Simulation summary

SnIn [Cmme], under 0.5 GPa
functional: rev-vdW-DF2
calculated band gap: 0.0 eV
observed: SnIn (phase not stated) at ambient pressure: band gap 0 eV (a metal, no gap)

SnC₃O₈ [C2]
functional: LDA
calculated smallest direct gap: 2.893 eV